Q: What does GW (G0W0@PBE) give for tetragonal lead titanate [P4mm] (uniaxial [100] strain of +2.4%)?
A: The calculated smallest direct gap is 4.396 eV.

Q: What does HSE06@PBE give for NaLiTa2O6 [Amm2]?
A: The calculated smallest direct gap is 4.686 eV.

Task: estimate the GW (G0W0@PBE) result for NaCl-type lithium bromide (P = 1 GPa).
Answer: calculated smallest direct gap 7.309 eV
Measurements on LiBr (rock salt, Fm-3m) at ambient pressure find a band gap of 7.6 eV (mostly low-temperature values).

Task: estimate the DFT (PBEsol) result for NaBiTe2 [I41/amd] (shear strain of +4.5% between the [110] and [001] directions) (remark: doubtful: the cells may differ in a second way, such as a distortion that only some of them made, so their differences needn't come from the stated change).
Answer: calculated smallest direct gap 0.479 eV